First-principles data

free-standing (001) slab of monoclinic (P21/c) Hf0.5Zr0.5O2 with 6 cation layers, Hf and Zr in alternate planes, 2×1 cell, bare, doped with 1 Si for Hf per 53 Å² cell, dopants in the second cation layer at the face with the lower vacuum level before doping
functional: one-shot HSE06 on r2SCAN+rVV10 orbitals and geometries
remark: the same calculation in r2SCAN+rVV10 missed its lab check
segregation energy from the film's middle (negative if favorable): -0.060 eV per Si

TiC/Hf0.5Zr0.5O2/TiC capacitor (polar Pca2_1 (001) film, (110) electrodes, short-circuited), 8 cation planes thick, ordered alloy, rock-salt TiC strained to fit the film, single domain, polarization counted from cubic fluorite
functional: r2SCAN+rVV10
remark: not checked against measurements
mean out-of-plane polar cation-anion offset in the bulk: 0.29 Å

H/Si(110) at a coverage of one H on every top-layer Si atom, etch step (*Si)(*SiH)2Si• + CCl4(g) → (*Si)(*SiH)2SiCl + CCl3(g) (the dangling bond taking Cl from CCl4), 1.25 nm² surface cell
functional: rev-vdW-DF2//r2SCAN+rVV10
remark: not checked against measurements
adsorption energy before reaction (negative if bound): -0.36 eV
reaction energy (from the separated reactants to the separated products): -1.24 eV
reaction energy (from the separated reactants to the adsorbed products, before desorption): -1.54 eV
desorption energy of the gaseous product: 0.30 eV

Ir(C2H4)2Cp adsorbed on Ir(111) precovered with 5.6 NH per nm², surface cell area 1.61 nm²
functional: r2SCAN+rVV10//rev-vdW-DF2
remark: the same calculation in rev-vdW-DF2 missed its lab check on clean surfaces; the search may have missed a lower arrangement of the layer; it binds differently on the clean surface
change in adsorption energy from the clean surface (positive if weaker): 0.28 eV

Os2Al3 [No. 139], substrate-free layer, 1.88 nm thick, parallel to the (101) plane, 31 atomic planes, both surfaces truncated at the Al plane 0.59 Å above the next Al plane
functional: PBEsol on rescaled r2SCAN geometries
remark: functionals differ widely on its moments
largest atomic magnetic moment: 0.00 μB

α-cristobalite SiO2(101) with 4.9 single silanols per nm², reaction O-Sn(tBu)(NMe2)2* + NH3 → O-Sn(tBu)(NH2)(NMe2)* + HNMe2 (co-reactant's ligand exchange; following O-H* + Sn(tBu)(NMe2)3 → O-Sn(tBu)(NMe2)2* + HNMe2; the grafted Sn is bonded to one O of the surface), 1.63 nm² cell
functional: transition-state theory on HSE06-D3(BJ)//r2SCAN+rVV10
remark: r2SCAN+rVV10 missed its lab check on barriers; a lower path may exist
log10 of the rate of crossing the barrier in s⁻¹ (from the gas at 1 Torr, per free site, 100 °C): -3.2
log10 of the rate of crossing the barrier in s⁻¹ (from the gas at 1 Torr, per free site, 200 °C): -2.2
log10 of the rate of crossing the barrier in s⁻¹ (from the gas at 1 Torr, per free site, 300 °C): -1.5
log10 of the rate of crossing the barrier in s⁻¹ (from the gas at 1 Torr, per free site, 400 °C): -1.0
log10 of the rate constant of crossing the barrier in s⁻¹ (from the adsorbed state, 100 °C): -0.9
log10 of the rate constant of crossing the barrier in s⁻¹ (from the adsorbed state, 200 °C): 1.8

polar Pca2₁ phase of HfO2 with 6.25 cat.% Y and compensating vacancies on 1.56% of O sites, biaxially strained (+2%) (001) film, single Hf30Y2O63 SQS, coherent polarization reversal by exchange of the polar and nonpolar spacer layers
functional: DFT-LDA
remark: not checked against measurements
energy of the reversed state relative to the start, with the dopants left in place: 11.6 meV per formula unit
spontaneous polarization (half the charge switched along c): 46.0 μC/cm²

bare Rh(111), Cl atom (bonded to W, and to 2 Rh of the surface; one of 2 alike) of intact adsorbed WCl6, coverage 1.01 per nm²
functional: r2SCAN ΔSCF on r2SCAN+rVV10 geometries
remark: its lab check passed, but had no case like this; at best metastable, as a reacted form is lower
core-level Cl 2p3/2 binding energy (from the Fermi level, calibrated to one measured line): 199.01 eV